{"compound": "TlCu(SeO4)(OH)", "space_group": "P2_1/m, no. 11", "method": "r2SCAN shifted to the HSE06 gap", "refractive index at 589 nm in a direction 28° from the a axis": 1.84, "n (λ = 589 nm, E at 33° to c)": 1.88, "refractive index at 589 nm for light polarized along b": 1.92}
{"compound": "K2Pb(CO3)2", "space_group": "R-3m, no. 166", "method": "r2SCAN shifted to the HSE06 gap", "RI at 589 nm (polarization ⊥ c)": 1.81, "refractive index nc at 589 nm": 1.64}
{"compound": "Eu3(BO3)2", "space_group": "C2/c, no. 15", "method": "r2SCAN shifted to the HSE06 gap", "refractive index at 589 nm in a direction 31° from the a axis": 2.07, "refractive index at 589 nm for light polarized along b": 2.08, "n (λ = 589 nm, E at 41° to c)": 2.17}
{"compound": "holmium tantalum oxide Ho3TaO7", "space_group": "C222_1, no. 20", "method": "r2SCAN shifted to the HSE06 gap", "RI at 589 nm (along a)": 2.04, "refractive index at 589 nm for light polarized along b": 2.04, "refractive index nc at 589 nm": 1.98}
{"compound": "NaBeBO3", "space_group": "P-1, no. 2", "method": "r2SCAN shifted to the HSE06 gap", "n (λ = 589 nm, E at 25° to c)": 1.52, "refractive index at 589 nm in a direction 30° from the a axis": 1.58, "index of refraction at 589 nm along a principal axis tilted 38° from b": 1.58}
{"compound": "C10H12Cl2N2Si", "space_group": "C2/c, no. 15", "method": "r2SCAN+rVV10 shifted to the HSE06 gap", "refractive index at 589 nm in a direction 53° from the a axis": 1.64, "refractive index at 589 nm for light polarized along b": 1.85, "n (λ = 589 nm, E at 23° to c)": 1.88}
{"compound": "indium aluminum vanadium chloride InAlVCl6", "space_group": "P-31c, no. 163", "method": "r2SCAN+U+rVV10 shifted to the HSE06 gap", "RI at 589 nm (polarization ⊥ c)": 1.89, "refractive index nc at 589 nm": 1.91}
{"compound": "sodium silver palladium oxide Na4AgPd3O8", "space_group": "C2/m, no. 12", "method": "r2SCAN shifted to the HSE06 gap", "refractive index at 589 nm in a direction 22° from the a axis": 2.33, "n (λ = 589 nm, E at 55° to c)": 3.16, "index of refraction at 589 nm along a principal axis tilted 32° from b": 4.17}
{"compound": "cesium niobium chloride Cs3Nb2Cl9", "space_group": "P6_3/mmc, no. 194", "method": "r2SCAN+rVV10 shifted to the HSE06 gap", "RI at 589 nm (polarization ⊥ c)": 1.87, "refractive index nc at 589 nm": 1.60}
{"compound": "C17H15BrO3S", "space_group": "P-1", "method": "r2SCAN+rVV10 shifted to the HSE06 gap", "refractive index at 589 nm in a direction 29° from the a axis": 1.72, "n (λ = 589 nm, E at 24° to c)": 1.85, "index of refraction at 589 nm along a principal axis tilted 39° from b": 2.02}
{"compound": "β-CsBiS2", "method": "r2SCAN+rVV10 shifted to the HSE06 gap", "refractive index at 589 nm in a direction 16° from the a axis": 2.45, "refractive index at 589 nm for light polarized along b": 2.69, "n (λ = 589 nm, E at 27° to c)": 2.79}
{"compound": "C10H12O8", "space_group": "P-1, no. 2", "method": "r2SCAN+rVV10 shifted to the HSE06 gap", "refractive index at 589 nm in a direction 38° from the a axis": 1.56, "n (λ = 589 nm, E at 21° to c)": 1.63, "index of refraction at 589 nm along a principal axis tilted 42° from b": 1.71}
{"compound": "BaGdCuTe2Se", "space_group": "Cmcm, no. 63", "method": "r2SCAN+rVV10 shifted to the HSE06 gap", "RI at 589 nm (along a)": 3.15, "refractive index at 589 nm for light polarized along b": 3.18, "refractive index nc at 589 nm": 3.18}
{"compound": "KCaNb2O6F", "space_group": "Imma, no. 74", "method": "r2SCAN shifted to the HSE06 gap", "RI at 589 nm (along a)": 2.13, "refractive index at 589 nm for light polarized along b": 2.18, "refractive index nc at 589 nm": 2.15}
{"compound": "LiDyP4O12", "space_group": "C2/c, no. 15", "method": "r2SCAN shifted to the HSE06 gap", "refractive index at 589 nm for light polarized along b": 1.61, "refractive index at 589 nm normal to the bc plane": 1.61, "refractive index nc at 589 nm": 1.64}
{"compound": "C6H10N2O4", "space_group": "Ibam", "method": "r2SCAN+rVV10 shifted to the HSE06 gap", "RI at 589 nm (along a)": 2.41, "refractive index at 589 nm for light polarized along b": 2.08, "refractive index nc at 589 nm": 1.88}
{"compound": "Ce2TeS2", "space_group": "P-3m1, no. 164", "method": "r2SCAN+rVV10 shifted to the HSE06 gap", "RI at 589 nm (polarization ⊥ c)": 2.60, "refractive index nc at 589 nm": 2.54}
{"compound": "rubidium calcium cerium selenide Rb2CaCeSe4", "space_group": "P2/m, no. 10", "method": "r2SCAN+rVV10 shifted to the HSE06 gap", "n (λ = 589 nm, E at 34° to c)": 2.32, "refractive index at 589 nm for light polarized along b": 2.74, "refractive index at 589 nm in a direction 16° from the a axis": 2.75}
{"compound": "Li4GaAl3O8", "space_group": "R-3m", "method": "r2SCAN shifted to the HSE06 gap", "RI at 589 nm (polarization ⊥ c)": 1.73, "refractive index nc at 589 nm": 1.70}
{"compound": "Hf2ON2", "space_group": "P1", "method": "r2SCAN shifted to the HSE06 gap", "refractive index at 589 nm in a direction 36° from the a axis": 2.56, "refractive index at 589 nm in a direction 54° from the a axis": 2.57, "index of refraction at 589 nm along a principal axis tilted 20° from b": 2.58}
{"compound": "sodium indium technetium oxide Na3In3TcO8", "space_group": "R-3m, no. 166", "method": "r2SCAN shifted to the HSE06 gap", "RI at 589 nm (polarization ⊥ c)": 2.04, "refractive index nc at 589 nm": 1.85}
{"compound": "sodium thallium gallium selenide Na2TlGaSe4", "space_group": "I-42m, no. 121", "method": "r2SCAN+rVV10 shifted to the HSE06 gap", "RI at 589 nm (polarization ⊥ c)": 2.92, "refractive index nc at 589 nm": 3.38}
{"compound": "Ba2ZrF8", "space_group": "Pnma", "method": "r2SCAN shifted to the HSE06 gap", "RI at 589 nm (along a)": 1.57, "refractive index at 589 nm for light polarized along b": 1.59, "refractive index nc at 589 nm": 1.59}
{"compound": "Cs2NiVS4", "space_group": "C2/c", "method": "r2SCAN+rVV10 shifted to the HSE06 gap", "refractive index at 589 nm in a direction 23° from the a axis": 2.31, "n (λ = 589 nm, E at 50° to c)": 2.42, "index of refraction at 589 nm along a principal axis tilted 4° from b": 2.79}
{"compound": "barium lanthanum nickel oxide BaLa2NiO5", "space_group": "Immm, no. 71", "method": "r2SCAN+U shifted to the HSE06 gap", "RI at 589 nm (along a)": 2.11, "refractive index at 589 nm for light polarized along b": 2.08, "refractive index nc at 589 nm": 2.14}
{"compound": "α-Gd2NCl3", "method": "r2SCAN shifted to the HSE06 gap", "RI at 589 nm (along a)": 2.04, "refractive index at 589 nm for light polarized along b": 2.04, "refractive index nc at 589 nm": 2.09}
{"compound": "KNpCl6", "space_group": "R-3", "method": "r2SCAN+rVV10 shifted to the HSE06 gap", "RI at 589 nm (polarization ⊥ c)": 1.95, "refractive index nc at 589 nm": 2.00}
{"compound": "Cu2C5NH4SBr", "space_group": "Pc", "method": "r2SCAN shifted to the HSE06 gap", "refractive index at 589 nm in a direction 32° from the a axis": 1.98, "n (λ = 589 nm, E at 28° to c)": 2.15, "refractive index at 589 nm for light polarized along b": 2.38}
{"compound": "orthorhombic CaZrO3", "space_group": "Pnma, no. 62", "lab value": "refractive index = 2.06 (orthorhombic perovskite, at 589 nm, greatest principal value), refractive index = 2.05 (orthorhombic perovskite, at 589 nm, least principal value)", "method": "r2SCAN shifted to the HSE06 gap", "RI at 589 nm (along a)": 2.03, "refractive index at 589 nm for light polarized along b": 2.01, "refractive index nc at 589 nm": 2.03}
{"compound": "sodium holmium bismuth oxide Na3Ho2BiO6", "space_group": "C2/m, no. 12", "method": "r2SCAN shifted to the HSE06 gap", "refractive index n for 589 nm light polarised normal to (001)": 1.96, "refractive index at 589 nm for light polarized along b": 2.09, "RI at 589 nm (along a)": 2.09}
{"compound": "Ra2HfS4", "space_group": "I4/mmm", "method": "r2SCAN+rVV10 shifted to the HSE06 gap", "RI at 589 nm (polarization ⊥ c)": 2.66, "refractive index nc at 589 nm": 2.60}
{"compound": "TlPdH2F8", "space_group": "P-1, no. 2", "method": "r2SCAN+rVV10 shifted to the HSE06 gap", "n (λ = 589 nm, E at 48° to c)": 1.67, "index of refraction at 589 nm along a principal axis tilted 40° from b": 1.74, "refractive index at 589 nm in a direction 4° from the a axis": 2.13}